Compound; Symmetry; System; Theory; Remark; Result
GaAlNP; #160; -; BLYP+D3(BJ); -; formation energy -0.61 eV/atom
Cr2Ni; Fmmm; -; GGA-PBEsol; -; "polycrystalline transverse sound velocity 3.367 km/s; θD^el 508.7 K"
La3ScS; Pm-3m; -; PET-OMat-S (machine-learned potential); -; "Hill-averaged shear modulus GH 23.28 GPa; Young's modulus E in the Hill approximation 59.37 GPa; C11 99.09 GPa; C12 16.51 GPa; C44 15.55 GPa; Poisson's ratio (Hill) 0.275"
Sr3GeO5; P-43m; -; rigid-ion Morse (force field); -; V/N 17.4 A^3/atom
YZrSb; #129; -; r²SCAN+SOC; -; formation energy -0.97 eV/atom
Ga5PAsSb3; #44; at 1 GPa; OFR2; -; V/N 24.9 A^3/atom
InTaO4; Cmmm; -1% uniaxial strain along [100]; r2SCAN meta-GGA; -; "unit-cell edge length a 6.698 angstrom; length of lattice vector b 6.989 angstrom; c-axis length 3.162 angstrom; mass density 8.072 g/cm³; mean nearest-neighbour distance 2.002 angstrom; min. Ta–1NN distance 1.949 angstrom"
Ti3Mo5; Fmmm; -; GGA-PBEsol; -; room-temperature resistivity 16.0 uOhm cm
Cs3FI2; #164; -; DD-r²SCANH; -; computed direct gap Eg,dir 6.349 eV
Na2GaAlO4; #82; -; DFT-LDA; without LO-TO splitting; highest Γ-point phonon frequency 769 cm-1
ordered Sc0.5In0.5N; #156; -; PET-OMat-S (machine-learned potential); -; wavenumber of the lowest-lying optical phonon at the Brillouin zone centre (negative if imaginary) 122.5 cm-1
CsRbInGaO4; #82; -; r²SCAN+D4; -; effective mass of electrons 0.37 m_e